Simulation summary

| compound | symmetry | system | functional | remark | substitution energy [eV] |
|---|---|---|---|---|---|
| ZnCrNiO4 | Imma | oxygen-site nitrogen (N_O) (next to 1 Cr, 2 Ni and 1 Zn), 1 out of 16 | r2SCAN+rVV10 | doubtful: it includes the strain energy of another functional's geometry | 3.28 |
| Hg2Zn2SeTe3 | P-4m2 | zinc-site antimony (Sb_Zn), 1 out of 8 | HSE06 hybrid DFT | doubtful: it includes the strain energy of another functional's geometry | 2.76 |